Simulation summary

* ZrMoCS in P-6m2: LDA density of states within about 0.4 eV of the Fermi energy 0.527 states/eV per atom